First-principles data

compound & case & method & remark & Bader charge of the attacked Ga [e] & Bader charge of the leaving O [e] \\
\hline
a-InGaZnO4 & reaction Ga-O + HBr → Ga-Br + H-O of one molecule with one Ga-O bond, at one 1.87 Å bond picked for a low transition state, with the attacked Ga bonded to 5 O, and the leaving O to 2 Ga and 1 Zn at angles of 115° and 123° to the bond, before the molecule comes & r2SCAN+rVV10 & a learned potential made the glass & 1.94 & -1.29 \\